First-principles data

Within DFT-HSE06, hexagonal LuAl3C3 (space group #194) is found to have a magnetic moment of 0.00 μB/atom.